First-principles data

compound  symmetry  case  method  remark  result
α-quartz SiO2  P3221  Sn on Si's site next to interstitial O, in its lowest form at each charge  DD-r²SCAN  the supercell may bias an open shell's anisotropy; not checked against measurements  algebraically smallest eigenvalue of P_ij, the elastic dipole tensor, in the +1 charge state with E_F at the valence-band edge (positive if the crystal expands) -0.9 eV; second-largest principal value of the elastic dipole tensor P_ij at q = +1 with the Fermi level at the valence band edge (positive sign for expansion) 4.6 eV; elastic dipole tensor, max. principal value (q = +1, E_F at VBM, > 0 for expansion) 13.2 eV
zinc-blende AlAs  F-43m  Be on Al's site next to a vacancy of As, in its lowest form at each charge  DD-r²SCAN  not checked against measurements  algebraically smallest eigenvalue of P_ij, the elastic dipole tensor, in the -1 charge state with E_F at the valence-band edge (positive if the crystal expands) -20.4 eV; second-largest principal value of the elastic dipole tensor P_ij at q = -1 with the Fermi level at the valence band edge (positive sign for expansion) -9.8 eV; elastic dipole tensor, max. principal value (q = -1, E_F at VBM, > 0 for expansion) -5.8 eV